First-principles data

Q: What does DFT (LDA) give for hexagonal AlN2W [P-6m2] (lattice parameters set to VWN2 values)?
A: The electronic DOS in a window of about ±0.4 eV centered on the Fermi energy is 0.343 states/eV per atom.